Calculated properties

At the DFT (r2SCAN) level, Cr₅Si (space group Cmmm) shows a charge-current spin polarization Pj (majority spin positive) of 0.00 %, a minimum directional plasma frequency of 1.25 eV, a plasma frequency maximized over polarization directions of 2.44 eV, a resistivity × mean free path (ρλ) of 19.1 10⁻¹⁶ Ω m², a ρ0λ along the optimal transport axis of 14.5 10⁻¹⁶ Ω m² and a (ρλ)_max (worst axis) of 47.0 10⁻¹⁶ Ω m².
At the DFT (r2SCAN) level, the (110) surface of NiPdSi2 (space group Pmc21) (no spin) shows a vacuum work function of 4.78 eV.